FeSeS in Pmn21, at 600 K | r2SCAN | a-axis lattice thermal conductivity of a single 100 nm grain: 12 W/(m·K) | intragrain lattice thermal conductivity along b for a grain size of 100 nm: 8.6 W/(m·K) | single-grain lattice thermal conductivity κl (c axis, 100 nm grain): 9.3 W/(m·K)
kotoite-type Co₃(BO₃)₂, at 600 K | r2SCAN+U | a-axis lattice thermal conductivity of a single 100 nm grain: 3.1 W/(m·K) | intragrain lattice thermal conductivity along b for a grain size of 100 nm: 3.0 W/(m·K) | single-grain lattice thermal conductivity κl (c axis, 100 nm grain): 2.6 W/(m·K)
BaSrPdF6 in Aea2, at 300 K | r2SCAN | a-axis lattice thermal conductivity of a single 100 nm grain: 1.1 W/(m·K) | intragrain lattice thermal conductivity along b for a grain size of 100 nm: 1.1 W/(m·K) | single-grain lattice thermal conductivity κl (c axis, 100 nm grain): 1.1 W/(m·K)
MnGa2Se4 in I-4, at 600 K | r2SCAN | a-axis lattice thermal conductivity of a single 100 nm grain: 1.7 W/(m·K) | intragrain lattice thermal conductivity along b for a grain size of 100 nm: 1.7 W/(m·K) | single-grain lattice thermal conductivity κl (c axis, 100 nm grain): 2.5 W/(m·K)
MgGaRhO4 in P4122, at 600 K | r2SCAN | a-axis lattice thermal conductivity of a single 100 nm grain: 6.8 W/(m·K) | intragrain lattice thermal conductivity along b for a grain size of 100 nm: 6.8 W/(m·K) | single-grain lattice thermal conductivity κl (c axis, 100 nm grain): 7.1 W/(m·K)
Bi3CoO7 in Ama2, at 600 K | r2SCAN+U | a-axis lattice thermal conductivity of a single 100 nm grain: 1.6 W/(m·K) | intragrain lattice thermal conductivity along b for a grain size of 100 nm: 1.2 W/(m·K) | single-grain lattice thermal conductivity κl (c axis, 100 nm grain): 0.97 W/(m·K)
monoclinic Ag₂MgP₂S₆ in C2/c, #15, at 300 K | r2SCAN+rVV10 | a-axis lattice thermal conductivity of a single 100 nm grain: 1.5 W/(m·K) | intragrain lattice thermal conductivity along b for a grain size of 100 nm: 1.4 W/(m·K) | single-grain lattice thermal conductivity κl (c axis, 100 nm grain): 0.45 W/(m·K)
rhombohedral PtP₂S₆ in R3, #146, at 600 K | r2SCAN+rVV10 | a-axis lattice thermal conductivity of a single 100 nm grain: 4.3 W/(m·K) | intragrain lattice thermal conductivity along b for a grain size of 100 nm: 4.3 W/(m·K) | single-grain lattice thermal conductivity κl (c axis, 100 nm grain): 0.67 W/(m·K)
TaO2 in I41/a, at 600 K | r2SCAN | a-axis lattice thermal conductivity of a single 100 nm grain: 3.1 W/(m·K) | intragrain lattice thermal conductivity along b for a grain size of 100 nm: 3.1 W/(m·K) | single-grain lattice thermal conductivity κl (c axis, 100 nm grain): 4.4 W/(m·K)
monoclinic BiGaCr₂S₆ in P2₁/m, #11, at 300 K | r2SCAN | a-axis lattice thermal conductivity of a single 100 nm grain: 1.2 W/(m·K) | intragrain lattice thermal conductivity along b for a grain size of 100 nm: 10 W/(m·K) | single-grain lattice thermal conductivity κl (c axis, 100 nm grain): 1.7 W/(m·K)
orthorhombic Nd₃FeO₆ in Cmc2₁, #36, at 600 K | r2SCAN+U | a-axis lattice thermal conductivity of a single 100 nm grain: 1.8 W/(m·K) | intragrain lattice thermal conductivity along b for a grain size of 100 nm: 1.6 W/(m·K) | single-grain lattice thermal conductivity κl (c axis, 100 nm grain): 2.2 W/(m·K)
GaAl(BO3)2 in R-3, at 300 K | r2SCAN | a-axis lattice thermal conductivity of a single 100 nm grain: 14 W/(m·K) | intragrain lattice thermal conductivity along b for a grain size of 100 nm: 14 W/(m·K) | single-grain lattice thermal conductivity κl (c axis, 100 nm grain): 11 W/(m·K)
trigonal Hf₂N₂Se in P3̄m1, #164, at 600 K | r2SCAN | a-axis lattice thermal conductivity of a single 100 nm grain: 6.8 W/(m·K) | intragrain lattice thermal conductivity along b for a grain size of 100 nm: 6.8 W/(m·K) | single-grain lattice thermal conductivity κl (c axis, 100 nm grain): 2.8 W/(m·K)
Cu3VTe2S2 in Cmm2, at 300 K | r2SCAN | a-axis lattice thermal conductivity of a single 100 nm grain: 4.1 W/(m·K) | intragrain lattice thermal conductivity along b for a grain size of 100 nm: 3.8 W/(m·K) | single-grain lattice thermal conductivity κl (c axis, 100 nm grain): 3.3 W/(m·K)
MnIn2Se2S2 in C2, at 300 K | r2SCAN+rVV10 | a-axis lattice thermal conductivity of a single 100 nm grain: 2.5 W/(m·K) | intragrain lattice thermal conductivity along b for a grain size of 100 nm: 2.9 W/(m·K) | single-grain lattice thermal conductivity κl (c axis, 100 nm grain): 2.4 W/(m·K)
AgGaGeSe4 in I-4, at 300 K | r2SCAN+rVV10 | a-axis lattice thermal conductivity of a single 100 nm grain: 1.4 W/(m·K) | intragrain lattice thermal conductivity along b for a grain size of 100 nm: 1.4 W/(m·K) | single-grain lattice thermal conductivity κl (c axis, 100 nm grain): 1.5 W/(m·K)
hexagonal Ce₃AlVS₇ in P6₃, #173, at 600 K | r2SCAN | a-axis lattice thermal conductivity of a single 100 nm grain: 0.75 W/(m·K) | intragrain lattice thermal conductivity along b for a grain size of 100 nm: 0.75 W/(m·K) | single-grain lattice thermal conductivity κl (c axis, 100 nm grain): 1.2 W/(m·K)
β-FeSe in P4/nmm, at 300 K | r2SCAN+rVV10 | a-axis lattice thermal conductivity of a single 100 nm grain: 6.2 W/(m·K) | intragrain lattice thermal conductivity along b for a grain size of 100 nm: 6.2 W/(m·K) | single-grain lattice thermal conductivity κl (c axis, 100 nm grain): 0.73 W/(m·K)
double perovskite La₂NiPtO₆, at 600 K | r2SCAN+U | a-axis lattice thermal conductivity of a single 100 nm grain: 2.1 W/(m·K) | intragrain lattice thermal conductivity along b for a grain size of 100 nm: 1.9 W/(m·K) | single-grain lattice thermal conductivity κl (c axis, 100 nm grain): 2.0 W/(m·K)
orthorhombic Ba₂MgSbAs in Cmc2₁, #36, at 300 K | r2SCAN+rVV10 | a-axis lattice thermal conductivity of a single 100 nm grain: 1.2 W/(m·K) | intragrain lattice thermal conductivity along b for a grain size of 100 nm: 0.61 W/(m·K) | single-grain lattice thermal conductivity κl (c axis, 100 nm grain): 1.1 W/(m·K)
triclinic Y₃AuS₆ in P1̄, #2, at 300 K | r2SCAN | a-axis lattice thermal conductivity of a single 100 nm grain: 2.3 W/(m·K) | intragrain lattice thermal conductivity along b for a grain size of 100 nm: 2.8 W/(m·K) | single-grain lattice thermal conductivity κl (c axis, 100 nm grain): 2.0 W/(m·K)
tetragonal TaVO₅ in P4/n, #85, at 600 K | r2SCAN | a-axis lattice thermal conductivity of a single 100 nm grain: 2.6 W/(m·K) | intragrain lattice thermal conductivity along b for a grain size of 100 nm: 2.6 W/(m·K) | single-grain lattice thermal conductivity κl (c axis, 100 nm grain): 2.2 W/(m·K)
monoclinic ordered Sn₀.₂₅Ge₀.₇₅S in Pm, #6, at 600 K | r2SCAN+rVV10 | a-axis lattice thermal conductivity of a single 100 nm grain: 1.0 W/(m·K) | intragrain lattice thermal conductivity along b for a grain size of 100 nm: 2.9 W/(m·K) | single-grain lattice thermal conductivity κl (c axis, 100 nm grain): 0.57 W/(m·K)
orthorhombic Ni₂NbBO₆ in Pnma, #62, at 300 K | r2SCAN+U | a-axis lattice thermal conductivity of a single 100 nm grain: 5.3 W/(m·K) | intragrain lattice thermal conductivity along b for a grain size of 100 nm: 5.1 W/(m·K) | single-grain lattice thermal conductivity κl (c axis, 100 nm grain): 6.0 W/(m·K)